CaZn4Se4Te in No. 44, [100], [010] shear strain component = +3%
functional: r²SCAN
frequency of the lowest Γ-point optical mode (negative values denote imaginary frequencies): 26.20 cm^-1
average ε∞: 6.111
directionally averaged long-wavelength refractive index: 2.472